First-principles data

isolated Mo adatom on Cu(111) with 25% Bi in the top layer; PBEsol (remark: not checked against measurements; the adatom is metastable, as it's lower once it enters or rearranges the surface; functionals disagree on its spin; the added element's arrangement is assumed); adatom migration barrier for hopping in the most favourable direction: 0.624 eV; surface exchange barrier: 0.913 eV
F on O's site in amorphous In-Ga-Zn oxide (In:Ga:Zn = 1:2:1), at an O site originally bonded to Ga at 1.88 Å, Ga at 1.93 Å, Ga at 1.98 Å, Fermi level at the conduction band minimum, against ½F2 and ½O2; HISS (remark: a learned potential made the glass; not checked against measurements; one site in one model; includes a lasting rearrangement of the glass); ΔEf (charge -1): 1.14 eV
tetragonal polymorph of ZrO₂ (P42/nmc) with titanium replacing 37.5% of the host cations, no applied stress, one SQS realization with cell contents Zr₂₀Ti₁₂O₆₄; PBEsol (remark: the same calculation in r2SCAN+rVV10 missed its lab check; the tetragonal cell is distorted, and is tetragonal only on average); energy difference from the monoclinic phase, E − E_monoclinic: 51.2 meV per formula unit
reaction Ni(acac)* + H* → Ni* + Hacac* on Ni(111), Hacac: acetylacetone (enol), acac: acetylacetonate; harmonic transition-state theory on rev-vdW-DF2 (remark: this method missed its lab check on barriers; the saddle is only one stage's, and another may be higher; DFT didn't follow the whole path); log₁₀(k1/s⁻¹), forward step, per site with θ = 1 for each adsorbed reactant, T = 200 °C: -2.5; log₁₀(k1/s⁻¹), forward step, per site with θ = 1 for each adsorbed reactant, T = 300 °C: -0.1; log₁₀(k1/s⁻¹), forward step, per site with θ = 1 for each adsorbed reactant, T = 400 °C: 1.7; common logarithm of the rate constant of the back reaction in s⁻¹ per site, at 300 °C and unit coverages: 8.8